We ran DFT-r2SCAN on diffusion of the pair of substitutional Ag and a vacancy on Si sites along the (114)[1-10] symmetric tilt grain boundary in C11b WSi2 (remark: not checked against measurements; may be too low, as the bulk's cell is small) and found that its migration barrier in the easiest direction minus the bulk's, plus the segregation energy is -2.95 eV.
We ran PBEsol + Landauer transport on the C40 VSi2(0001) / 4 atomic planes of hcp Ru(0001) / C40 VSi2(0001) junction (layers bottom-up, 1:3:1 surface cells, max. strain 2.2%, close-packed directions parallel) (remark: the same calculation in r2SCAN missed its lab check on sharp joins of pure metals; an idealized interface) and found that its resistance–area product (RA) is 3.99 fΩ m².
We ran TASK on r²SCAN+rVV10 geometries on a RuAl/Hf0.5Zr0.5O2/RuAl capacitor (polar Pca2_1 (001) film, (110) electrodes, short-circuited) (8 cation planes thick, ordered alloy, CsCl-type RuAl strained to fit the film, abrupt single-domain model, polarization counted from cubic fluorite, with 1/2 N added for each outermost cation at its top interface, at the top electrode) (remark: the same calculation in r2SCAN+rVV10 missed its lab check; includes any change in the interface's bonding) and found that its change in electron Schottky barrier height on polarization reversal (P away from minus toward the electrode) is 0.40 eV.
We ran r²SCAN+rVV10 on a Cl atom (bonded to B) of intact adsorbed BCl3 on bare m-ZrO2(-111) surface (coverage 0.75 × 10¹⁴ cm⁻²) and found that its bond distance R(Cl–B) is 1.80 Å and its vertical position with respect to the top non-H surface atom prior to adsorption is 2.6 Å.
When the reaction Ir(hfac)(CO)2* → Ir(CO)2* + hfac* on Ir(211) precovered with 7.7 O per nm² (1.82 nm² cell, hfac: hexafluoroacetylacetonate) is calculated with optB88-vdW//rev-vdW-DF2 (remark: the same calculation in rev-vdW-DF2 missed its lab check on clean surfaces' barriers; it binds differently on the clean surface), the transition-state destabilization relative to the clean surface, both energies referenced to the gas (positive = less stable) is 3.24 eV.
We ran PBEsol ΔSCF on r²SCAN+rVV10 geometries on a C atom (in C2H3O2; bonded to 3 H and C) of reacted acetic acid (split into C2H3O2 (on In) and H (on O)) on hydroxylated bixbyite In2O3(111), with 3.4 bridging OH per nm² (coverage 0.56 per nm²) (remark: not checked against measurements; other products may be lower) and found that its ΔE_B(C 1s) relative to C coordinated by 3 H and one C in AcOH gas is -1.60 eV.
We ran r²SCAN+rVV10 on an O vacancy near the interface between amorphous HfO2 and monolayer WSe2, HfO2 on top (3.2 Å deep in amorphous HfO2 from interface 1, site coordinated to 3 Hf, E_F = 0 measured from the VBM of 1L WSe2, molecular O2 reference) (remark: one site in one model; a nearby site is lower; a lower state of another sort isn't counted; the defect moves or rebonds away from this site; a lower structure may be missing; not checked against measurements) and found that its defect formation energy in charge state +2 is 3.53 eV.
When an In atom (bonded to 5 O; to 6 O without the defect; 3.65 Å from the defect) at an O vacancy (charge +2; the missing O was bonded to 1 In and 2 Ga; nearest metals Ga at 1.7 Å, Ga at 2.2 Å, In at 2.3 Å, Zn at 3.1 Å and In at 3.3 Å) in amorphous In-Ga-Zn oxide (In:Ga:Zn = 2:1:1) is calculated with DFT-r2SCAN (remark: not checked against measurements; a learned potential made the glass; includes a lasting rearrangement of the glass; without the cell's charged background, about 0.2 eV higher per unit of positive charge; with the core hole its sign may differ), the In 1s XPS binding energy shift (initial-state approximation) referenced to the mean of all In sites in the defect-free film is 0.72 eV and the initial-state chemical shift of the In 1s XPS binding energy from the same atom's defect-free value is 0.23 eV.